Simulation summary

[r2SCAN] Li₂MgNi (space group F-43m, cubic): mass density = 2.71 g/cm3, decomposition energy (negative if stable) = 132 meV atom⁻¹, crystal binding energy relative to isolated atoms = 2.32 eV per atom, electronic DOS g(EF) = 0.37 per eV per atom
[r2SCAN] Hg₃Ge₂₀Si₃ (space group Pm-3n, cubic): mass density = 6.03 g/cm3, crystal binding energy relative to isolated atoms = 3.53 eV per atom
[r2SCAN] K2MgSn (space group Cmcm): mass density = 2.45 g/cm3, decomposition energy (negative if stable) = 8 meV atom⁻¹
[r²SCAN+rVV10] Ga₁₄Se₁₉ (space group C2, monoclinic): mass density = 4.98 g/cm3, decomposition energy (negative if stable) = 39 meV atom⁻¹, crystal binding energy relative to isolated atoms = 3.49 eV per atom
[r2SCAN] Zn₂Al₂Se₅ (space group Cmc2₁, orthorhombic): mass density = 4.39 g/cm3, decomposition energy (negative if stable) = 35 meV atom⁻¹, crystal binding energy relative to isolated atoms = 3.46 eV per atom
[r2SCAN] MgHf2ZnAl8 (space group I-4m2): mass density = 5.44 g/cm3, crystal binding energy relative to isolated atoms = 3.96 eV per atom, electronic DOS g(EF) = 0.308 per eV per atom
[r2SCAN] MgCd₈TeS₈ (space group P-31m, trigonal): mass density = 5.78 g/cm3, decomposition energy (negative if stable) = 114 meV atom⁻¹, crystal binding energy relative to isolated atoms = 2.78 eV per atom
[r2SCAN] TlAcW2O8 (space group I-4): mass density = 7.85 g/cm3, decomposition energy (negative if stable) = 18 meV atom⁻¹, crystal binding energy relative to isolated atoms = 6.24 eV per atom
[r²SCAN+U] Ba₄Ni₄SiO₃(PO₄)(P₂O₇)₃ (space group P1, triclinic): mass density = 4.27 g/cm3, decomposition energy (negative if stable) = 47 meV atom⁻¹
[r²SCAN+rVV10] P₁₅S₂ (space group P1, triclinic): mass density = 2.50 g/cm3, decomposition energy (negative if stable) = 26 meV atom⁻¹, crystal binding energy relative to isolated atoms = 3.51 eV per atom
[r2SCAN] Rh2GaAl (space group Fm-3m): mass density = 9.41 g/cm3, decomposition energy (negative if stable) = 2 meV atom⁻¹, crystal binding energy relative to isolated atoms = 5.27 eV per atom, electronic DOS g(EF) = 0.25 per eV per atom
[r2SCAN] ReRuOs₂ (space group Cmcm, orthorhombic): mass density = 19.78 g/cm3, decomposition energy (negative if stable) = -6 meV atom⁻¹, crystal binding energy relative to isolated atoms = 7.62 eV per atom, electronic DOS g(EF) = 0.55 per eV per atom